Task: estimate the r²SCAN result for Au substituting for Ru in RuCuAl (space group F-43m) (1 in 8).
Answer: computed E$_{gap}$ (HOMO-LUMO) 0.000 eV

Q: What does LDA give for Sc$_{2}$Bi$_{3}$SbTe$_{9}$ (space group P1)?
A: The computed widest DOS gap near the Fermi level E$_{F}$ is 0.796 eV and the computed E$_{gap}$ (HOMO-LUMO) is 0.796 eV.

Q: What does HSE06 give for Ir$_{3}$Co(11$\bar{2}$0) (space group P$\bar{6}$m2) (thickness t = 6.7 Å)?
A: The computed electronic band gap is 0.00 eV.

Task: estimate the rev-vdW-DF2 result for neutral interstitial Kr in TlSnCl$_{3}$ (space group P$\bar{1}$) (calculated in a cell of 30 atoms).
Answer: computed widest DOS gap near the Fermi level E$_{F}$ 2.351 eV and computed E$_{gap}$ (HOMO-LUMO) 2.351 eV